amorphous InGaO_x (In/Ga = 1/1), Ga atom (bonded to 4 O; 3.34 Å from the defect) at interstitial H (charge -1; as a hydroxyl; nearest metals In at 2.6 Å, In at 2.7 Å, Ga at 2.8 Å, In at 2.8 Å and In at 3.0 Å)
functional: r2SCAN
remark: such values missed their lab check; a learned potential made the glass; the structure isn't a minimum in HSE06; metals trap two of the electrons, and in HSE06 such forms are almost never as stable as charge +1; includes a lasting rearrangement of the glass; the sign means little, as η is near 1
⁷¹Ga QCC (C_Q): -15.5 MHz
η (EFG): 0.93

α-cristobalite SiO2(101) surface with a single-silanol density of 4.9 nm⁻², reaction Hf-O-H* + HfCl4 → Hf-O-HfCl3* + HCl (next cycle's ligand exchange; following O-H* + HfCl4 → O-HfCl3* + HCl and then O-HfCl3* + H2O → O-HfCl2(OH)* + HCl and then O-HfCl2(OH)* + H2O → O-HfCl(OH)2* + HCl and then O-HfCl(OH)2* + H2O → O-Hf(OH)3* + HCl; the grafted Hf is bonded to one O and one OH of the surface), lateral cell area of 1.63 nm²
functional: HSE06-D3(BJ)//r2SCAN+rVV10
remark: r2SCAN+rVV10 missed its lab check on barriers; a lower path may exist
barrier height referenced to the adsorbed state: 1.32 eV
E_TS relative to separated reactants: -0.68 eV
reverse barrier from the adsorbed products: 0.13 eV
effective energy barrier including the desorption step (largest climb from any state to any later state): 1.32 eV

amorphous HfO2 with a surface OH density of 6.7 nm⁻², C atom (bonded to H and 2 C; one of 4 alike) of intact adsorbed benzotriazole, adsorbed at a surface density of 0.84 × 10¹⁴ per cm²
functional: r2SCAN ΔSCF on r2SCAN+rVV10 geometries
remark: its lab check passed, but had no case like this; one small patch, and a learned potential made the glass
E_B(C 1s) (adsorbate-free surface E_vac = 0, calibrated to one experimental line): 289.84 eV

the gas-phase dissociative electron attachment e⁻ + CH2=CHCN → CH2CCN⁻ + H, parent molecule: acrylonitrile
functional: r2SCAN-D4//ωB97X-D3(BJ)
remark: not checked against measurements
thermodynamic threshold energy at 0 K: 2.40 eV

elementary step MoO((CH3)3CN)* → Mo((CH3)3CN)* + O* over Mo(321)
functional: harmonic transition-state theory on rev-vdW-DF2
remark: this method missed its lab check on barriers
log10 of the forward rate coefficient in s⁻¹ at 200 °C: 3.3
log10 of the forward rate coefficient in s⁻¹ at 300 °C: 5.0
log10 of the forward rate coefficient in s⁻¹ at 400 °C: 6.3
log10(k_rev/s⁻¹) at 300 °C, per site at unit coverages: 5.8

gas-phase ion-pair formation e⁻ + BH(NMe2) → BH⁻ + NMe2⁺ + e⁻
functional: r2SCAN-D4//ωB97X-D3(BJ)
remark: not checked against measurements; a ground state's spin is unsure; the ion is taken intact, though it has a lower isomer
thermodynamic threshold energy at 0 K: 13.04 eV

OH-terminated amorphous Al2O3 (7.2 OH nm⁻²), Mo(CO)6 adsorbed on a full inhibitor layer of benzenethiol (bound by PhSH + OH* → C6H5S* + H2O; 2.7 per nm²), less one molecule per cell,, slab cell with a surface area of 1.11 nm²
functional: transition-state theory on rev-vdW-DF2//r2SCAN+rVV10
remark: not checked against measurements; a better pose may have been missed; one patch of a glass that a learned potential made; the slab has a lower form; with estimated vibrations
activation energy for molecular desorption from the Arrhenius equation at 250 °C: 0.51 eV
lg(k_des/s⁻¹), molecular desorption, T = 150 °C: 11.4
lg(k_des/s⁻¹), molecular desorption, T = 250 °C: 12.6

fcc polycrystalline Rh interconnect with a 1 nm dielectric liner, aspect ratio of 2, T = 295 K, totally diffuse walls, grain length matching line width
functional: PBEsol + a Boltzmann-Landauer line model
remark: not checked against measurements; some of the line model's inputs missed their lab checks
interconnect line resistance per unit length, trench width 8 nm: 1640 Ω/μm
interconnect line resistance per unit length, trench width 10 nm: 799 Ω/μm
interconnect line resistance per unit length, trench width 15 nm: 240 Ω/μm
interconnect line resistance per unit length, trench width 20 nm: 109 Ω/μm
interconnect line resistance per unit length, trench width 50 nm: 11.4 Ω/μm
interconnect line resistance per unit length, trench width 12 nm: 458 Ω/μm